GLLB-SC predicts that the (001) face of tetragonal HZO (P4̄2₁m) (12.9 Å film) has a calculated band gap Eg of 6.73 eV. GGA-PBE predicts that the (110) surface of CoPtAl2 (P4/mmm) (4.2 Å film) has a net spin moment of 0.14 μ_B/atom. MACE-MPA-0 (machine-learned potential) gives orthorhombic Si₂CSn (Pmn2₁) a formation energy from the elements of 0.36 eV per atom. GGA-PBEsol gives cubic Cs₃RbF₄ (cesium rubidium fluoride) (Pm3̄m) a cell volume per atom of 25.5 Å^3/atom. GGA-PBEsol gives MgMn6SnGe5 (P-6m2) a calculated band gap Eg of 0.00 eV. GGA-PBEsol predicts that Cd3S2Se (P3m1) has a calculated largest energy gap near the Fermi level of 0.642 eV and a calculated ε(lowest unoccupied) − ε(highest occupied) of 0.642 eV. r²SCAN gives the (110) surface of SnGe (F-43m) (8.8 Å film, hydrogen-capped) (remark: doubtful: it includes the strain energy of another functional's geometry) a surface energy γ relative to the bulk crystal and gas-phase H₂ of 0.418 J/m². GGA-PBE gives Ti4ZnSiC2 (P-6m2) an a of 3.055 Å and a lattice parameter c of 13.27 Å. GGA-PBE predicts that the (110) face of tetragonal Ti-Nb-Ru compound TiNbRu₂ (P4/mmm) (4.4 Å film) (remark: doubtful) has an electronic density of states near the Fermi level (within about 0.2 eV) of 0.843 states/eV per atom. GGA-PBEsol gives the (101̄0) face of hexagonal Mg-In compound Mg₅In (P6̄2m) (4.8 Å film) an average nearest-neighbour interatomic distance of 3.103 Å, a slab thickness between the outermost nuclei of 3.195 Å and a minimum distance between any two atoms of 3.076 Å. LDA gives O substituting for H in ε-TiH2 (I4/mmm) (12.5% O) an electronic density of states near the Fermi level (within about 0.4 eV) of 0.326 states/eV per atom. HSE06@PBE gives trigonal Al₂GaB₃N₃P₃ (P31m) a calculated band gap Eg of 1.82 eV. r²SCAN gives tetragonal BiCuSeO (P4/nmm) a formation energy from the elements of -0.74 eV per atom. LDA gives the (101̄0) face of trigonal Ti-Ni-Al compound TiNi₂Al₃ (P3̄m1) (9.7 Å film) (remark: doubtful: it includes the strain energy of another functional's geometry) a surface energy of 1.54 J/m². GGA-PBE predicts that the (001) face of monoclinic magnesium titanate (C2/m) (12.7 Å film) (remark: doubtful: it includes the strain energy of another functional's geometry) has a surface energy of 0.62 J/m². r²SCAN+rVV10 predicts that monoclinic Ge₄STe₃ (Pm) has a cell volume per atom of 26.1 Å^3/atom. GGA-PBE predicts that the (110) face of tetragonal Be-Fe-Ni compound BeFeNi₂ (P4/mmm) (5.4 Å film) has an electronic density of states near the Fermi level (within about 0.2 eV) of 0.715 states/eV per atom, a near-EF spin polarization of -45.51 % and a maximum site-projected spin moment of 3.051 μB. GGA-PBEsol gives the (110) face of B1 niobium carbide (7.9 Å film) an average nearest-neighbour interatomic distance of 2.142 Å, a slab thickness between the outermost nuclei of 6.290 Å and a minimum distance between any two atoms of 2.075 Å. HSE06@PBE predicts that the (100) face of monoclinic Mg₂ZnO₃ (magnesium zinc oxide) (P2₁/m) (5.1 Å film) has a calculated band gap Eg of 2.63 eV. GGA-PBEsol predicts that cubic Co-Ti compound CoTi (Pm3̄m) (remark: doubtful) has an electronic density of states near the Fermi level (within about 0.2 eV) of 1.066 states/eV per atom and a near-EF spin polarization of 16.32 %. GGA-PBE gives monoclinic Pt₄Si₃Ge (Pm) (under -3% of biaxial strain in the (001) plane (on the ordered crystal's own axes)) an electronic density of states near the Fermi level (within about 0.4 eV) of 0.282 states/eV per atom. PBE+D3(BJ) gives 3R-tantalum carbosulfide (R3̄m) a cell volume per atom of 15.4 Å^3/atom. GGA-PBE gives C replacing As (C_As) in 2H-gallium arsenide (12.5% C) an a of 3.958 Å, a lattice parameter c of 6.541 Å, a mean dopant-site bond length (CN = 4) of 2.084 Å and a per-atom volume change ΔV/V0 of -7.345 %. GGA-PBE predicts that a neutral As vacancy defect (Vac_As) (site 2 of 3) in trigonal In₄PAs₃ (P3m1) (32-atom cell) has an average outward relaxation of the first-neighbor shell around the defect of -0.147 Å and a maximum change in position of a host atom of 0.155 Å. MACE-MPA-0 (machine-learned potential) predicts that the (100) face of tetragonal WTiO₄ (tungsten titanium oxide) (I4̄m2) (7.9 Å film) has a surface energy of 0.63 J/m². GGA-PBEsol gives the (110) face of tetragonal RbNaClI (P4mm) (9.7 Å film) an ionisation energy of 5.74 eV. GGA-PBE predicts that Al replacing Mn (Al_Mn) in orthorhombic MnSiO₄ (Cmmm) (1 in 6) has an a of 6.158 Å, a b lattice parameter of 6.151 Å, a lattice parameter c of 2.761 Å, a mean dopant-site bond length (CN = 6) of 1.892 Å and a per-atom volume change ΔV/V0 of -0.448 %. r²SCAN predicts that the (112̄0) face of trigonal HgZnSeTe (P3m1) (12.9 Å film) has an electron affinity of 4.55 eV. GGA-PBEsol predicts that CdZn3O4 (R3m) has a calculated ε(lowest unoccupied) − ε(highest occupied) of 0.040 eV. SCAN predicts that monoclinic YSc₂Al₃N₆ (yttrium scandium aluminum nitride) (Cm) (remark: doubtful: it includes the strain energy of another functional's geometry) has an excess enthalpy over a mechanical mixture of C2/m YSc₅N₆ and C2/m YAl₅N₆ of 104.0 meV atom⁻¹. GGA-PBE gives the (101̄0) face of trigonal rubidium hexafluorostannate (P3̄m1) (5.4 Å film) an average nearest-neighbour interatomic distance of 2.211 Å, a slab thickness between the outermost nuclei of 3.244 Å and a minimum distance between any two atoms of 1.985 Å. GGA-PBE predicts that the (11-20) surface of NbGaC2 (P-3m1) (7.0 Å film) has an electronic density of states near the Fermi level (within about 0.2 eV) of 0.252 states/eV per atom.